DFT results

ordered In0.5Al0.25Ga0.25Se [I-42m, tetragonal] | rSCAN (remark: doubtful: it includes the strain energy of another functional's geometry) | energy of formation -0.69 eV/atom